Computed values

ZnGeTe in P3m1 by hybrid DFT (HSE06) => volume per atom 23.0 Å3/atom